Computed values

In$_3$Ga$_4$AlAs$_8$ [No. 6] by CAM-B3LYP => calculated band gap 2.99 eV
Mg2BeCd3S6 [P3m1] by LDA => calculated band gap 1.33 eV
Rh₂Si₂U [#69] by HSE => calculated band gap 0.00 eV
Ba2IrNiO6 [Fm-3m] by r²SCAN (remark: doubtful: the cell isn't fully relaxed) => calculated band gap 0.68 eV